Calculated properties

Formula	Case	Theory	Remark	Thermochemical threshold energy at 0 K [eV]
gas-phase DEA reaction AcOH + e⁻ → OAc + H⁻	parent molecule: acetic acid	PBE0-D3(BJ)//ωB97X-D3(BJ)	not checked against measurements	3.84